DFT results

gaseous WEtF4, name: ethyltetrafluorotungsten | ωB97M-V//ωB97X-D3(BJ) (remark: not checked against measurements) | adiabatic EA 1.93 eV
alpha-aluminium oxide (R-3c), O self-interstitial (O_i), charge +2, spin 1, about C1 symmetry, nucleus: O with 4 Al at 1.83 to 2.04 Å, 4.7 Å from the atom with the most spin | r²SCAN on HSE06 geometries (remark: a lower, rearranged state exists; the ground state is unsure; in a test radical the isotropic part was over 25% off the all-electron value) | ¹⁷O isotropic hyperfine coupling constant -3.59 MHz | anisotropic part b of the ¹⁷O hyperfine interaction (A∥ = a_iso + 2b) -4.12 MHz
AlN (wurtzite), B content 16.7% of all cation sites, B in alternate (0001) layers only, fully relaxed Al40B8N48 supercell | r²SCAN+rVV10 | effective coordination number of aluminum 4.0 | mean Al bond length 1.878 Å | effective coordination number of boron 3.5 | mean B bond length 1.595 Å | effective coordination number of nitrogen 3.4 | mean N bond length 1.790 Å
gaseous CHF2O, name: difluoromethoxy radical | CCSD(T)//ωB97X-D3(BJ) (remark: not checked against measurements) | ionization energy without geometry relaxation 13.32 eV | IE_ad (rearranged cation structure) 7.35 eV | EA_vert 3.15 eV | first VDE of the corresponding monoanion 4.48 eV
gaseous tBu-dad, name: 1,4-di-tert-butyl-1,4-diazabutadiene | ωB97M-V//ωB97X-D3(BJ) | N 2p component of the MO emptied upon vertical ionization 63 % | C 2p component of the MO emptied upon vertical ionization 16 % | H 1s component of the MO emptied upon vertical ionization 10 % | N 2s component of the MO emptied upon vertical ionization 8 % | r_rms of the orbital vacated on vertical ionisation 1.5 Å
TaC (Fm-3m), randomly placed N atoms on C sites, 5.8 per 100 lattice sites, or 12% of the C sites | r²SCAN on PBEsol geometries | approx. Ta share of PDOS(EF) 86 % | approx. C share of PDOS(EF) 12 % | approx. N share of PDOS(EF) 2 %
MoSi2(110)/N/MoSi2(110) contact (C11b leads, 11.3 N atoms/nm²), bottom-to-top order, close-packed directions parallel | r2SCAN (remark: an idealized interface; a lower structure may exist) | mean net Bader charge on interlayer N -2.11 e | min. N-Si interatomic distance, d_min 1.69 Å | min. N-Mo interatomic distance, d_min 2.02 Å
the gas-phase dissociation TaH → Ta + H | CCSD(T)//ωB97X-D3(BJ) (remark: not checked against measurements; a ground state's spin is unsure; an atom's spin-orbit lowering may be too small) | bond dissociation energy (BDE) at 0 K 2.35 eV